Calculated properties

compound  symmetry  case  theory  result
rhombohedral Mg2Ga3AlO8  R3m  -  HSE06  calculated smallest direct gap 4.988 eV
rhombohedral SrAg  R-3m  -  r2SCAN+SOC  formation energy -0.22 eV/atom
Na3MoO3F3  R3  -1.5% biaxial strain in the (0001) plane  r2SCAN  static dielectric constant 5.8
rhombohedral InGaAl3N5  R3m  -  LDA  calculated smallest direct gap 1.487 eV